{"compound": "Al(C2H5)F* → AlF* + C2H5* on Al-terminated NiAl(100)", "method": "rev-vdW-DF2", "remark": "this method puts whole depositions too far uphill", "reaction energy with each species adsorbed separately [eV]": -0.39}
{"compound": "the reaction N2O* → NO* + N* on Pt(111)", "method": "RPBE//rev-vdW-DF2", "remark": "not checked against measurements", "reaction energy with each species adsorbed separately [eV]": -0.47}
{"compound": "(100) surface of Si0.5Ge0.5 in the 2×1 reconstruction with one Cl at each end of every dimer", "system": "etch step (*Ge)2(*GeCl)SiCl + H(g) → (*Ge)2SiHCl + *GeCl• (H• breaking the Si-Ge dimer bond, from the Si side), pre-reaction Si–Cl 2.04 Å, Si–Ge 2.38/2.39/2.46 Å at the reacting Si, 2.46 Å bond cleaved, 1.22 nm² in-plane cell", "method": "RPBE//r2SCAN+rVV10", "remark": "not checked against measurements; one random arrangement of the alloy", "product energy minus the sum of the isolated reactant energies [eV]": -1.20}
{"compound": "amorphous TeO2", "system": "reaction Te-O + H2O → Te-OH + H-O of one molecule with one Te-O bond, at one 2.11 Å bond picked for a low transition state, with the attacked Te bonded to 4 O, and the leaving O to 2 Te at an angle of 125° to the bond", "method": "r2SCAN+rVV10", "remark": "this method missed its lab check on reaction energies; a learned potential made the glass; other bonds change too", "product-state energy with the free molecule plus empty glass as the zero of energy (negative = more stable) [eV]": -0.02}